First-principles data

With DD-RSH-CAM, we obtain for an interstitial chlorine atom (Cl(i)) in red copper oxide (Cu2O) in Pn-3m (remark: this charge state isn't settled) a shortest Cl–Cu bond length, q = 0 of 2.25 Å and a shortest Cl–Cu bond length, q = -1 of 2.37 Å.